HSE06 predicts that BaY2Se3 (space group P-3m1) (C2/m order) has a N(E) within ~0.4 eV of E_F of 0.372 states/eV per atom. PBEsol predicts that the Pd-Hg-In compound PdHgIn4 (space group Imma) has a N(E) within ~0.4 eV of E_F of 0.353 states/eV per atom and an E − E(P4/mmm ordering) of 2.089 meV/atom.